{"compound": "Co₂Au₃In₃", "space_group": "P3m1", "system": "-3% [0001] uniaxial strain", "method": "rVV10", "remark": "doubtful", "E(ε) − E(0) [meV atom⁻¹]": 1.672}
{"compound": "CdZnSeTe", "space_group": "P3m1", "system": "(112̄0) in-plane biaxial strain of +1.5%", "method": "Stillinger-Weber (force field)", "E(ε) − E(0) [meV atom⁻¹]": 3.836, "mean in-plane stress (negative in compression) [GPa]": 1.455}
{"compound": "InGaSeTe", "space_group": "R3m", "system": "(0001) in-plane biaxial strain of -1.5%", "method": "PET-OMAD-S+D3(BJ) (machine-learned potential)", "E(ε) − E(0) [meV atom⁻¹]": 3.253, "mean in-plane stress (negative in compression) [GPa]": -1.326}
{"compound": "GeSi₄", "space_group": "R3m", "system": "shear strain of +2.25% between the [112̄0] and [11̄00] directions", "method": "GGA-PBEsol", "E(ε) − E(0) [meV atom⁻¹]": 2.065, "shear component of the stress tensor [GPa]": 1.429}